## Ga₂Pt₂ScIn (space group P-3m1, no. 164), at p = 7.5 GPa
r2SCAN results
density of states within about 0.2 eV of the Fermi energy: 0.387 states/eV per atom

## Re3Fe (space group P63/mmc)
optPBE-vdW results
density of states within about 0.2 eV of the Fermi energy: 1.022 states/eV per atom
spin polarization near the Fermi level: -0.29 %

## Ta2N (space group P-31m), -1.5% biaxial strain in the (0001) plane
HSE06 results
density of states within about 0.2 eV of the Fermi energy: 0.265 states/eV per atom
average in-plane stress (tensile positive): -7.892 GPa

## Ru2Pt7 (space group P-31m)
MS-PBEl results
density of states within about 0.2 eV of the Fermi energy: 1.401 states/eV per atom

## W₂Ta₂Ti₂C₃ (space group C2/m, no. 12)
r²SCAN-L results
remark: doubtful
density of states within about 0.2 eV of the Fermi energy: 0.282 states/eV per atom

## Ba₃C (space group Cmme, no. 67)
r2SCAN results
density of states within about 0.2 eV of the Fermi energy: 1.368 states/eV per atom

## ZrTaSTe3 (space group P3m1)
rVV10 results
density of states within about 0.2 eV of the Fermi energy: 0.684 states/eV per atom

## PdPtFe₃Mn (space group Pmm2, no. 25)
PBEsol results
remark: doubtful
density of states within about 0.2 eV of the Fermi energy: 0.868 states/eV per atom
spin polarization near the Fermi level: -20.16 %
max. atomic spin moment m_s: 2.758 μB
MAE per atom (> 0 for easy axis): -0.065 meV per atom
magnetocrystalline anisotropy constant K (K > 0 for an easy axis): -0.837 MJ/m³
atomic orbital magnetic moment (most magnetic element): 0.064 μB

## Y₅N (space group R-3m, no. 166)
HSE06 results
density of states within about 0.2 eV of the Fermi energy: 0.830 states/eV per atom

## SrMg2Ag4 (space group I4/mmm), +1% uniaxial strain along [110]
LDA results
remark: doubtful
density of states within about 0.2 eV of the Fermi energy: 0.333 states/eV per atom

## V5Al4 (space group I4/mmm), -0.5% biaxial strain in the (110) plane
r2SCAN results
density of states within about 0.2 eV of the Fermi energy: 0.527 states/eV per atom
energy relative to the unstrained structure: 0.606 meV per atom
average in-plane stress (tensile positive): -1.399 GPa

## CaCu3O4 (space group Cmmm), -1% uniaxial strain along [010]
PBEsol results
density of states within about 0.2 eV of the Fermi energy: 0.325 states/eV per atom
spin polarization near the Fermi level: -0.48 %
max. atomic spin moment m_s: 0.134 μB